First-principles data

1. Ge3SSeTe (P3m1): GLLB-SC hole effective mass (harmonic mean over directions) 0.083 m_e
2. HfVS4 (P-3m1), +2% biaxial strain in (0001), no Poisson relaxation: PBE+D3(BJ) magnetic moment per atom 0.2 μB per atom
3. simple cubic germanium: GFN1-xTB (tight binding) polycrystalline shear modulus in the Voigt-Reuss-Hill approximation 28.09 GPa, VRH-averaged elastic modulus E 76.89 GPa, elastic stiffness coefficient c11 145.3 GPa, elastic stiffness coefficient c12 73.42 GPa, elastic stiffness coefficient c44 23.81 GPa, ν_VRH 0.368 [experimental value: Ge (Fd-3m): shear modulus 54.8 GPa, Young's modulus 138 GPa, Poisson's ratio 0.278 (close to -s12/s11, cube-axis value)]
4. Cs3FBr2 (P-6m2): HSE03 calculated smallest direct gap 5.145 eV